First-principles data

With RPBE//r2SCAN+rVV10, we obtain for fluorinated monoclinic ZrO2(001), with 7.5 bridging F per nm², after replacing 5.6 O per nm² by 2 F each (1.07 nm² cell) a vacuum potential energy step change from the unmodified surface, relative to the deep-slab potential of 1.16 eV.
Calculations on initially adsorbate-free Si(111)-(2×2) with adatoms and rest atoms, bearing 7.8 adsorbed HCl per nm² (surface unit cell of 1.53 nm²) with r2SCAN+rVV10 (remark: a rebuilt layer, which a real surface needn't reach; this method missed its lab check on level shifts) yield a vacuum potential energy step change from the unmodified surface, relative to the deep-slab potential of 0.63 eV.
With RPBE//r2SCAN+rVV10, we obtain for the GaN(0001) surface precovered with 3/4 ML NH₂ and 1/4 ML NH₃ atop Ga, with 7.6 HCl per nm² then adsorbed (surface unit cell of 1.05 nm²) (remark: a rebuilt layer, which a real surface needn't reach; the polar slab has an unscreened field) a vacuum potential energy step change from the unmodified surface, relative to the deep-slab potential of 0.56 eV.
With rev-vdW-DF2//r2SCAN+rVV10, we obtain for H-passivated Ge(111) (one H per top Ge atom) in which 0.8 H/nm² have been swapped for Br (surface unit cell of 1.25 nm²) (remark: r2SCAN+rVV10 missed its lab check on level shifts) a vacuum potential energy step change from the unmodified surface, relative to the deep-slab potential of 0.28 eV.
Calculations on an otherwise bare amorphous Al₂O₃ slab carrying 5.4 adsorbed HCl per nm² (surface unit cell of 1.11 nm²) with RPBE//r2SCAN+rVV10 (remark: a rebuilt layer, which a real surface needn't reach; one patch of a glass that a learned potential made) yield a vacuum potential energy step change from the unmodified surface, relative to the deep-slab potential of 0.81 eV.
Calculations on initially bare GaAs(110), after adsorbing 8.9 O per nm² (1.35 nm² cell) with r2SCAN+rVV10 (remark: a rebuilt layer, which a real surface needn't reach; this method missed its lab check on level shifts) yield a vacuum potential energy step change from the unmodified surface, relative to the deep-slab potential of 0.12 eV.
With HSE06//r2SCAN+rVV10, we obtain for HCl/InP(110) (6.1 molecules nm⁻² adsorbed on the clean surface) (surface unit cell of 1.47 nm²) (remark: a rebuilt layer, which a real surface needn't reach; r2SCAN+rVV10 missed its lab check on level shifts) a vacuum potential energy step change from the unmodified surface, relative to the deep-slab potential of 1.69 eV.
With RPBE//r2SCAN+rVV10, we obtain for initially bare MgO (100) (2.8 nm⁻² O → S) (surface unit cell of 1.41 nm²) a vacuum potential energy step change from the unmodified surface, relative to the deep-slab potential of 1.74 eV.
Calculations on diamond(100)-(2×1), with one H on each dimer atom, after adsorbing 2.0 O per nm² (surface unit cell of 1.01 nm²) with r2SCAN+rVV10 (remark: a rebuilt layer, which a real surface needn't reach; this method missed its lab check on level shifts) yield a vacuum potential energy step change from the unmodified surface, relative to the deep-slab potential of 0.32 eV.
Calculations on initially bare hexagonal La2O3(0001), after adsorbing 0.8 HCl per nm² (1.20 nm² cell) with RPBE//r2SCAN+rVV10 yield a vacuum potential energy step change from the unmodified surface, relative to the deep-slab potential of 0.44 eV.